Computed values

Task: estimate the TASK result for Hf substituting for Si near the interface of orthorhombic-phase Hf$_{0.5}$Zr$_{0.5}$O$_{2}$(100) on amorphous SiO$_{2}$ (1.0 Å from interface 2 in a-SiO$_{2}$, coordinated by 5 O) (remark: one site in one model; involves a charge at which the stack's own anions bond to each other; the same calculation in HSE06 missed its lab check).
Answer: (+2/0) charge transition level above the VBM of orthorhombic Hf$_{0.5}$Zr$_{0.5}$O$_{2}$ 0.91 eV